Relaxed structures from a DFT study of P on S's site at the Zn core of the 30° Shockley partial in ZnS (F-43m)

They can include metastable forms and reference structures, such as a clean host or a free molecule. Learned potentials proposed many of the starting structures, and made any amorphous part.

The defect in the dipole's cell (PS287Zn288, charge -1), relaxed in r2SCAN:
576
Lattice="20.4859 -18.6917 0.9476 19.2474 18.6917 -1.1336 0 0 15.2456" pbc="T T T"
Zn 12.66 9.683 -0.459
Zn 25.903 9.765 -0.527
S 12.688 12.036 -0.459
S 25.897 12.074 -0.488
S 21.554 5.834 -0.362
Zn 17.106 6.58 -0.361
Zn 23.733 6.639 -0.423
S 17.099 8.922 -0.397
S 23.713 8.959 -0.442
Zn 19.298 9.71 -0.393
S 19.315 12.045 -0.375
Zn 14.899 12.799 -0.388
Zn 21.517 12.845 -0.403
Zn 21.615 3.505 -0.277
S 21.555 15.175 -0.337
Zn 17.18 15.933 -0.3
S 24.028 -0.403 -0.077
Zn 19.611 0.385 -0.089
Zn 26.169 0.43 -0.106
Zn 12.993 0.327 -0.022
Zn 24.217 -2.753 0.109
Zn 17.56 -2.727 0.091
S 15.391 -3.517 0.167
P 28.756 -3.435 0.219
Zn 28.741 -5.733 0.298
S 13.266 -6.653 0.357
Zn 11.036 -2.731 0.39
Zn 30.925 -2.808 0.534
Zn 8.857 -5.837 0.554
S 8.84 -3.542 0.639
S 35.45 -3.545 0.629
Zn 4.519 -2.706 0.743
S 31.208 -0.386 0.832
S 37.774 -0.414 0.76
Zn 35.602 0.376 0.807
S 4.584 -0.375 0.85
Zn 2.423 0.41 0.915
Zn 9.139 0.308 0.963
S 35.748 2.71 0.986
Zn 4.836 3.517 1.095
Zn 31.465 3.594 1.117
S 9.327 2.673 1.221
S 31.447 5.894 1.185
Zn 29.258 0.6 1.323
S 29.255 2.863 1.348
Zn 7.124 6.595 1.254
S 11.562 5.756 1.417
Zn 27.022 6.687 1.355
S 27.013 8.991 1.368
Zn 24.812 12.87 1.429
Zn 11.575 3.372 1.465
S 24.852 5.861 1.479
Zn 13.763 6.546 1.496
Zn 20.43 6.608 1.541
S 13.775 8.903 1.454
S 20.412 8.94 1.511
Zn 15.979 9.683 1.505
Zn 22.606 9.74 1.469
S 16.007 12.029 1.518
S 22.611 12.064 1.495
Zn 18.214 12.816 1.534
S 16.119 2.707 1.609
S 22.736 2.719 1.637
Zn 18.302 3.486 1.635
Zn 24.887 3.543 1.555
S 18.241 5.822 1.551
S 18.267 15.155 1.6
Zn 20.477 15.961 1.578
S 20.734 -0.398 1.831
S 27.307 -0.361 1.841
Zn 16.314 0.373 1.82
Zn 22.902 0.389 1.81
S 14.169 -0.413 1.887
S 23.085 -15.945 2.027
S 18.687 -3.505 2.004
Zn 27.581 -2.787 2.035
Zn 20.873 -2.732 1.982
Zn 18.707 -15.175 2.061
S 18.765 -12.844 2.129
S 25.375 -12.831 2.118
Zn 20.974 -12.052 2.102
S 20.987 -9.717 2.121
Zn 23.197 -8.939 2.124
S 16.557 -6.618 2.148
S 23.186 -6.6 2.091
Zn 18.746 -5.833 2.089
Zn 25.402 -5.832 2.11
S 25.331 -3.482 2.055
Zn 14.261 -2.73 2.069
Zn 14.411 -12.043 2.214
S 27.623 -9.743 2.192
Zn 16.587 -8.937 2.167
S 29.851 -6.633 2.232
S 14.393 -9.734 2.25
Zn 29.84 -8.978 2.287
Zn 12.16 -5.869 2.27
S 12.125 -3.583 2.259
Zn 9.971 -8.933 2.393
S 9.955 -6.632 2.443
Zn 32.055 -5.876 2.388
S 32.13 -3.517 2.448
Zn 34.348 -2.78 2.54
S 5.581 -3.506 2.635
Zn 7.796 -2.693 2.565
S 7.835 -0.388 2.749
S 34.492 -0.425 2.707
Zn 32.357 0.428 2.738
Zn 38.879 0.392 2.674
S 1.318 -0.392 2.813
Zn 5.707 0.408 2.761
Zn 34.698 3.521 2.902
S 5.931 2.746 3.001
S 32.487 2.742 3.011
Zn 8.203 3.437 3.112
Zn 30.349 6.677 3.104
S 8.221 5.805 3.168
Zn 28.119 3.634 3.259
S 28.143 5.924 3.25
Zn 10.448 6.543 3.306
S 10.458 8.907 3.259
Zn 25.903 9.765 3.284
S 25.897 12.074 3.323
S 12.766 2.666 3.413
S 14.91 5.802 3.413
S 21.553 5.835 3.449
Zn 17.106 6.58 3.449
Zn 23.732 6.64 3.387
S 17.1 8.922 3.414
S 23.713 8.96 3.37
Zn 12.664 9.679 3.352
Zn 19.299 9.71 3.418
S 12.692 12.034 3.351
S 19.316 12.045 3.436
Zn 14.905 12.796 3.424
Zn 21.518 12.846 3.408
S 26 2.763 3.474
Zn 14.953 3.454 3.493
Zn 21.613 3.506 3.532
S 21.555 15.175 3.474
Zn 17.181 15.934 3.513
S 19.44 2.716 3.554
S 10.933 -0.541 3.699
S 17.446 -0.4 3.74
S 24.019 -0.395 3.741
Zn 19.61 0.386 3.721
Zn 26.149 0.452 3.699
Zn 12.993 0.327 3.789
Zn 21.999 -15.166 3.936
S 21.993 -3.499 3.909
Zn 17.559 -2.727 3.902
Zn 24.19 -2.74 3.926
S 19.782 -15.964 3.96
S 22.064 -12.828 4.004
Zn 17.684 -12.052 4.042
Zn 24.284 -12.052 4.022
S 24.305 -9.708 4.035
Zn 19.885 -8.94 4.027
S 19.862 -6.609 3.998
S 26.528 -6.59 4.041
Zn 22.063 -5.837 3.986
S 15.39 -3.517 3.978
S 15.482 -12.849 4.109
S 17.684 -9.726 4.068
Zn 26.526 -8.944 4.084
Zn 15.442 -5.833 4.056
Zn 28.749 -5.822 4.106
S 28.748 -3.447 4.059
Zn 13.289 -8.955 4.165
S 13.266 -6.653 4.168
Zn 11.036 -2.731 4.2
S 11.08 -9.712 4.285
Zn 30.983 -2.799 4.34
Zn 8.857 -5.837 4.365
S 35.451 -3.548 4.443
S 8.84 -3.542 4.45
Zn 4.518 -2.706 4.554
S 31.183 -0.404 4.627
S 37.776 -0.414 4.574
Zn 35.606 0.378 4.619
S 4.584 -0.374 4.662
Zn 2.423 0.411 4.727
Zn 9.139 0.308 4.774
S 35.749 2.71 4.799
Zn 4.837 3.519 4.906
Zn 31.466 3.599 4.93
S 9.327 2.674 5.033
S 31.446 5.895 4.997
Zn 29.251 0.616 5.122
Zn 7.125 6.597 5.064
S 29.252 2.867 5.157
S 11.563 5.756 5.229
Zn 27.021 6.688 5.166
S 27.012 8.992 5.18
Zn 24.813 12.87 5.24
Zn 11.575 3.371 5.277
S 24.85 5.866 5.294
Zn 13.765 6.545 5.307
S 13.777 8.902 5.266
S 20.413 8.94 5.322
Zn 15.982 9.681 5.317
Zn 22.606 9.74 5.28
S 16.01 12.027 5.33
S 22.612 12.064 5.306
Zn 18.216 12.815 5.346
S 16.119 2.707 5.42
Zn 18.301 3.486 5.446
Zn 24.881 3.551 5.371
S 18.241 5.823 5.362
Zn 20.43 6.609 5.352
S 18.267 15.154 5.412
Zn 20.478 15.961 5.39
S 22.731 2.724 5.451
S 20.728 -0.396 5.644
S 27.317 -0.383 5.639
Zn 16.314 0.373 5.63
Zn 22.892 0.397 5.625
S 14.168 -0.413 5.698
S 23.085 -15.944 5.838
S 18.681 -3.505 5.818
Zn 20.864 -2.729 5.799
Zn 18.709 -15.174 5.873
S 18.766 -12.843 5.941
S 25.376 -12.828 5.929
Zn 20.975 -12.051 5.913
S 20.989 -9.715 5.932
Zn 23.198 -8.939 5.936
S 23.187 -6.597 5.901
Zn 18.745 -5.833 5.901
Zn 25.399 -5.839 5.933
S 25.351 -3.485 5.854
Zn 27.568 -2.76 5.905
Zn 14.26 -2.73 5.88
Zn 14.41 -12.043 6.025
S 27.623 -9.735 6.003
Zn 16.586 -8.937 5.978
S 16.556 -6.618 5.959
S 29.851 -6.616 6.045
S 14.392 -9.734 6.062
Zn 29.841 -8.982 6.094
Zn 12.159 -5.869 6.081
S 12.125 -3.583 6.07
Zn 9.971 -8.933 6.204
Zn 32.073 -5.888 6.199
S 9.954 -6.632 6.254
S 32.115 -3.524 6.263
Zn 34.35 -2.78 6.348
S 5.582 -3.506 6.446
Zn 7.797 -2.693 6.377
S 34.483 -0.427 6.514
Zn 38.88 0.392 6.487
S 1.319 -0.391 6.625
S 7.836 -0.388 6.56
Zn 5.707 0.409 6.572
Zn 32.347 0.417 6.551
Zn 34.695 3.519 6.713
S 5.932 2.747 6.812
S 32.481 2.732 6.818
Zn 8.204 3.438 6.923
Zn 30.348 6.677 6.917
S 8.221 5.808 6.979
Zn 28.116 3.634 7.075
S 28.141 5.923 7.061
Zn 10.448 6.545 7.116
S 10.456 8.914 7.068
Zn 25.902 9.766 7.096
S 25.897 12.075 7.135
S 12.767 2.664 7.224
S 14.911 5.801 7.225
Zn 23.73 6.643 7.201
S 17.102 8.92 7.226
S 23.712 8.962 7.182
Zn 12.667 9.676 7.164
Zn 19.3 9.709 7.23
S 12.693 12.033 7.164
S 19.317 12.044 7.247
Zn 14.908 12.795 7.236
Zn 21.519 12.845 7.219
S 26.002 2.75 7.279
Zn 14.953 3.453 7.305
Zn 21.609 3.509 7.347
S 21.552 5.837 7.261
Zn 17.107 6.579 7.261
S 21.557 15.175 7.284
Zn 17.179 15.933 7.323
S 19.437 2.718 7.366
S 10.934 -0.541 7.511
S 24.018 -0.399 7.546
Zn 19.606 0.388 7.534
Zn 26.15 0.439 7.514
S 17.443 -0.399 7.552
Zn 12.994 0.326 7.601
Zn 22 -15.166 7.748
S 22.001 -3.499 7.715
Zn 17.556 -2.726 7.715
Zn 24.198 -2.741 7.739
S 19.782 -15.964 7.772
S 22.064 -12.828 7.816
Zn 24.284 -12.053 7.834
S 24.305 -9.707 7.847
Zn 19.885 -8.94 7.838
S 19.863 -6.609 7.809
Zn 22.063 -5.837 7.801
S 15.388 -3.518 7.79
S 28.75 -3.447 7.847
S 15.48 -12.852 7.92
Zn 17.683 -12.053 7.853
S 17.684 -9.727 7.879
Zn 26.524 -8.95 7.901
S 26.526 -6.592 7.857
Zn 15.44 -5.833 7.867
Zn 28.743 -5.832 7.933
Zn 13.288 -8.956 7.977
S 13.265 -6.654 7.979
Zn 11.036 -2.731 8.012
S 11.079 -9.713 8.097
Zn 8.857 -5.837 8.177
Zn 30.989 -2.79 8.168
S 8.84 -3.542 8.262
S 35.445 -3.548 8.252
Zn 4.52 -2.706 8.365
S 31.178 -0.405 8.441
S 37.771 -0.414 8.383
Zn 35.6 0.377 8.431
S 4.585 -0.374 8.473
Zn 2.424 0.412 8.538
Zn 9.138 0.308 8.585
S 35.746 2.709 8.609
Zn 4.837 3.519 8.717
Zn 31.466 3.596 8.74
S 9.327 2.673 8.843
S 31.446 5.893 8.807
Zn 29.247 0.619 8.938
Zn 7.125 6.596 8.877
S 29.251 2.868 8.97
S 11.563 5.755 9.037
Zn 27.02 6.687 8.979
S 27.012 8.991 8.991
Zn 11.575 3.37 9.087
S 24.85 5.862 9.102
Zn 13.765 6.544 9.119
S 13.778 8.901 9.077
S 20.412 8.94 9.135
Zn 15.982 9.68 9.128
Zn 22.605 9.741 9.094
S 16.011 12.026 9.14
S 22.611 12.065 9.119
Zn 24.813 12.87 9.052
S 16.119 2.707 9.233
Zn 24.882 3.546 9.179
S 18.241 5.823 9.175
Zn 20.429 6.609 9.166
Zn 18.217 12.815 9.157
S 18.27 15.154 9.218
Zn 20.48 15.961 9.199
S 22.732 2.721 9.259
Zn 18.301 3.487 9.26
S 27.313 -0.383 9.444
Zn 16.314 0.374 9.444
Zn 22.892 0.394 9.437
S 14.168 -0.413 9.511
S 20.727 -0.397 9.452
S 23.086 -15.944 9.649
S 18.683 -3.505 9.627
Zn 20.866 -2.73 9.608
Zn 18.707 -15.175 9.684
S 25.376 -12.828 9.741
Zn 20.974 -12.051 9.725
S 20.989 -9.716 9.743
S 23.187 -6.598 9.714
Zn 18.745 -5.833 9.712
S 25.352 -3.486 9.659
Zn 27.568 -2.759 9.715
Zn 14.26 -2.73 9.693
S 18.764 -12.843 9.752
Zn 14.41 -12.043 9.836
S 27.623 -9.736 9.817
Zn 16.586 -8.938 9.789
Zn 23.198 -8.94 9.751
S 16.556 -6.618 9.77
Zn 25.399 -5.84 9.757
S 14.392 -9.735 9.873
Zn 29.84 -8.981 9.909
S 29.85 -6.615 9.857
Zn 12.159 -5.869 9.893
S 12.125 -3.584 9.882
Zn 9.97 -8.933 10.016
Zn 32.073 -5.888 10.015
S 9.954 -6.632 10.066
S 32.113 -3.525 10.076
Zn 34.348 -2.781 10.162
Zn 7.797 -2.693 10.188
S 5.582 -3.506 10.258
S 34.48 -0.427 10.325
Zn 38.879 0.392 10.296
S 1.318 -0.392 10.435
S 7.836 -0.388 10.371
Zn 5.707 0.408 10.383
Zn 32.343 0.415 10.378
Zn 34.694 3.518 10.525
S 5.931 2.745 10.623
S 32.481 2.732 10.629
Zn 8.203 3.436 10.734
Zn 30.348 6.677 10.728
S 8.221 5.804 10.789
Zn 28.117 3.634 10.893
S 28.141 5.923 10.873
Zn 10.448 6.54 10.926
S 10.459 8.904 10.874
Zn 25.902 9.765 10.908
S 25.897 12.074 10.946
S 12.766 2.665 11.036
S 14.909 5.802 11.037
Zn 23.732 6.639 11.013
S 17.1 8.922 11.038
S 23.713 8.959 10.993
Zn 12.665 9.677 10.975
Zn 19.298 9.71 11.042
S 12.695 12.031 10.974
Zn 14.906 12.796 11.046
Zn 21.518 12.846 11.032
S 26.001 2.753 11.085
Zn 14.952 3.453 11.117
S 21.553 5.835 11.073
Zn 17.106 6.58 11.074
S 19.316 12.045 11.06
S 21.555 15.176 11.096
Zn 17.187 15.934 11.13
S 19.44 2.716 11.178
Zn 21.613 3.506 11.159
S 10.934 -0.542 11.322
Zn 19.61 0.386 11.348
Zn 26.147 0.443 11.332
S 17.446 -0.4 11.364
S 24.015 -0.4 11.352
Zn 12.993 0.327 11.413
S 21.998 -3.5 11.521
Zn 17.559 -2.727 11.527
S 19.782 -15.964 11.582
Zn 22 -15.166 11.559
S 22.064 -12.829 11.627
Zn 24.284 -12.052 11.646
S 19.862 -6.61 11.62
Zn 22.062 -5.837 11.615
S 15.39 -3.517 11.602
S 28.743 -3.442 11.633
Zn 24.198 -2.745 11.555
S 15.479 -12.852 11.732
Zn 17.682 -12.054 11.665
S 17.683 -9.728 11.69
S 24.305 -9.708 11.659
Zn 19.884 -8.941 11.65
Zn 26.525 -8.946 11.718
S 26.528 -6.591 11.671
Zn 15.441 -5.833 11.679
Zn 13.288 -8.956 11.788
S 13.265 -6.653 11.791
Zn 28.748 -5.82 11.759
Zn 11.036 -2.732 11.824
S 11.08 -9.713 11.907
Zn 8.857 -5.837 11.989
Zn 30.977 -2.798 11.996
S 8.84 -3.542 12.074
S 35.46 -3.549 12.055
Zn 4.519 -2.706 12.177
S 37.774 -0.414 12.193
Zn 35.603 0.377 12.242
S 4.584 -0.375 12.284
S 31.175 -0.404 12.258
Zn 2.423 0.41 12.349
Zn 9.139 0.308 12.397
S 35.748 2.71 12.419
Zn 4.836 3.516 12.528
Zn 31.465 3.598 12.552
S 31.446 5.895 12.618
S 9.326 2.673 12.655
Zn 7.123 6.593 12.688
Zn 29.237 0.613 12.754
S 29.254 2.867 12.783
Zn 27.021 6.687 12.791
S 27.012 8.99 12.802
Zn 11.575 3.371 12.899
S 11.562 5.756 12.85
S 24.852 5.86 12.914
Zn 13.763 6.546 12.931
S 13.775 8.903 12.89
S 20.412 8.94 12.946
Zn 15.978 9.683 12.94
Zn 22.605 9.74 12.904
S 22.611 12.064 12.93
Zn 24.812 12.87 12.863
S 16.119 2.707 13.044
Zn 24.887 3.542 12.993
S 18.241 5.822 12.986
Zn 20.43 6.608 12.976
S 16.008 12.028 12.954
Zn 18.214 12.816 12.969
S 18.267 15.155 13.033
Zn 20.478 15.96 13.012
S 22.736 2.718 13.071
Zn 18.302 3.486 13.071
S 27.299 -0.381 13.235
S 14.169 -0.413 13.322
S 20.733 -0.398 13.265
Zn 16.314 0.373 13.255
Zn 22.902 0.389 13.251
S 18.686 -3.505 13.439
Zn 20.873 -2.732 13.421
S 23.084 -15.945 13.46
Zn 18.708 -15.175 13.495
Zn 20.974 -12.052 13.536
S 23.186 -6.599 13.524
Zn 18.746 -5.833 13.524
S 25.351 -3.482 13.455
Zn 14.261 -2.73 13.504
S 18.764 -12.844 13.563
S 25.375 -12.832 13.552
Zn 14.41 -12.043 13.648
S 20.987 -9.717 13.554
S 27.623 -9.745 13.627
Zn 16.586 -8.937 13.601
Zn 23.197 -8.939 13.562
S 16.556 -6.618 13.582
Zn 25.402 -5.83 13.576
Zn 27.613 -2.781 13.589
S 14.392 -9.734 13.684
Zn 29.84 -8.984 13.714
S 29.853 -6.64 13.662
Zn 12.16 -5.869 13.704
S 12.125 -3.584 13.693
Zn 9.971 -8.934 13.828
Zn 32.058 -5.877 13.822
S 9.955 -6.633 13.877
S 32.148 -3.524 13.875
Zn 34.359 -2.781 13.963
Zn 7.796 -2.694 14
S 5.582 -3.506 14.07
S 34.487 -0.425 14.134
Zn 38.879 0.391 14.108
S 1.318 -0.392 14.247
S 7.835 -0.389 14.183
Zn 5.707 0.407 14.195
Zn 32.348 0.421 14.19
Zn 34.696 3.521 14.336
S 5.931 2.745 14.435
S 32.486 2.74 14.438
Zn 8.203 3.436 14.546
Zn 30.349 6.676 14.541
S 8.221 5.804 14.602
Zn 28.119 3.631 14.704
S 28.142 5.923 14.685
Zn 10.447 6.545 14.739
S 10.455 8.908 14.69
S 12.766 2.665 14.847
S 14.909 5.802 14.848
S 26.005 2.747 14.901
Zn 14.952 3.454 14.928
S 19.441 2.715 14.989
S 10.933 -0.541 15.133
S 17.447 -0.4 15.175
S 22.006 -3.499 15.336
S 19.781 -15.965 15.394
Zn 21.998 -15.169 15.37
S 22.061 -12.832 15.438
S 19.863 -6.609 15.431
Zn 22.064 -5.836 15.423
S 15.481 -12.85 15.543
Zn 17.684 -12.052 15.476
Zn 24.281 -12.058 15.457
S 17.684 -9.727 15.501
S 24.298 -9.718 15.469
Zn 19.885 -8.94 15.461
Zn 26.518 -8.95 15.523
S 26.523 -6.615 15.477
Zn 15.442 -5.833 15.49
Zn 13.289 -8.956 15.6
S 11.08 -9.713 15.719
